First-principles data

[PBE] Al3SbAs2 (P3m1), (11-20) surface, 4.2 Å film: surface energy σ = 0.48 J/m^2
[PBE] NbRuCoAl (P4mm), (110) surface, 6.5 Å film (remark: doubtful: it includes the strain energy of another functional's geometry): surface energy σ = 1.78 J/m^2
[LDA] HgCd₂Te₃ (I4̄m2), (100) slab, t_film = 9.4 Å (remark: doubtful: it includes the strain energy of another functional's geometry): surface energy σ = 0.37 J/m^2
[PET-OMat-S (machine-learned potential)] Co₄Rh (I4/m), (110) slab, t_film = 11.9 Å: surface energy σ = 2.54 J/m^2
[WC] chalcopyrite CuInS2 (I-42d), (110) surface, 3.9 Å film: surface energy σ = 0.49 J/m^2
[PET-OMat-S (machine-learned potential)] L12 FeNi₃ (Pm3̄m), (111) slab, t_film = 6.1 Å: surface energy σ = 2.11 J/m^2
[MACE-MPA-0 (machine-learned potential)] AgCa (Cmcm), (001) slab, t_film = 4.6 Å: surface energy σ = 0.60 J/m^2
[CHGNet 0.3.0 (machine-learned potential)] In2GaAlN4 (P3m1), (11-20) surface, 6.7 Å film: surface energy σ = 0.75 J/m^2